Compound	Case	Theory	Bond length from Sb to the ligand's alcohol O [Å]	Sb–O(carboxyl) bond length [Å]	Bond length R(Sb–OH) [Å]
aqueous [Sb(C4H3O6)(OH)]⁻	distorted trigonal pyramidal, singlet, ligand bound by 1 alcohol O and 1 carboxyl O, protonated at alcohol O; ligand, in any protonation state: L-tartrate	B3LYP-D4/C-PCM with no outer waters	2.019	2.101	1.984